H3PO4-mediated Si–O bond scission in the SiO2 model cluster Si(OH)3-OSiF3 in water, 3 additional explicit water molecules, 1 M etchant, associative pathway, not the lowest path found by LC-ωPBE-D3(BJ)/SMD//B3LYP-D4 (remark: this method missed its lab check) → Gibbs free energy of activation ΔG‡ at 25 °C for the greatest climb from the reactants or any previously reached minimum 74.7 kJ/mol
oxidation of the Ge-Si bond in the SiGe cluster model GeH3-SiH3 by aqueous peracetic acid, one-step oxidation pathway at c_etchant = 1 M, model with 3 additional explicit H₂O by LC-ωPBE-D3(BJ)/SMD//B3LYP-D4 (remark: this method missed its lab check; ωB97M-V's barriers for Ge and SiGe are far above those from measured etch rates) → Gibbs free energy of activation ΔG‡ at 25 °C for the greatest climb from the reactants or any previously reached minimum 131.8 kJ/mol, common logarithm of the transition-state theory (TST) rate per bond per second in 1 molar etchant at 25 °C -10.3
Si–Cl bond cleavage in Si(OH)3-Cl by HF in aqueous solution, extra explicit H2O: 3, etchant: 1 mol/L, pathway: direct, no adduct by r²SCAN-D4/SMD//B3LYP-D4 (remark: this method missed its lab check) → Gibbs free energy of activation ΔG‡ at 25 °C for the greatest climb from the reactants or any previously reached minimum 41.0 kJ/mol, common logarithm of the transition-state theory (TST) rate per bond per second in 1 molar etchant at 25 °C 5.6
aqueous cleavage of the Si-Si bond of SiH3-SiH3 (a cluster model of silicon) by F⁻, explicit solvation by 3 further H2O, 1 mol dm⁻³ etchant, by an associative mechanism by PBE0-D3(BJ)/SMD//B3LYP-D4 (remark: this method missed its lab check) → Gibbs free energy of activation ΔG‡ at 25 °C for the greatest climb from the reactants or any previously reached minimum 96.1 kJ/mol, common logarithm of the transition-state theory (TST) rate per bond per second in 1 molar etchant at 25 °C -4.0